{"formula": "Au7 Li16 Na6", "sg": "Fm-3m, no. 225", "xc": "r²SCAN", "volume [Å³/atom]": 18.9}